MS-PBEl predicts that LaPtPdIn (P63mc, hexagonal) has a density of electronic states g(E) within roughly 0.2 eV on either side of the Fermi level of 0.512 states/eV per atom.

PBEsol gives SrRhIrGe2 (I-4m2, tetragonal) (biaxially strained by +1.5% in the (110) plane, cell otherwise fixed) a density of electronic states g(E) within roughly 0.2 eV on either side of the Fermi level of 0.284 states/eV per atom, a strain energy of 5.793 meV per atom and an average in-plane stress (σ_xx + σ_yy)/2 (tensile > 0) of 3.338 GPa.